First-principles data

Formula & System & Method & Remark & Nearest-neighbour Nb–O distance, charge state -1 [Å] & Displacement of Nb from the lattice site in charge state -1 [Å] \\
\hline
cuprite (Cu$_2$O) & $\mathrm{Nb_{Cu}}$ defect & HSE06 & this charge state isn't settled & 1.76 & 0.26 \\